Simulation summary

According to RPBE, diffusion of the interstitial F along the Σ7 (321)[-111] symmetric tilt grain boundary in CsCl-type RuAl (remark: not checked against measurements; some host atoms leave their sites in the lowest form) has a segregation energy relative to the same defect in bulk RuAl (negative = favourable) of -2.08 eV.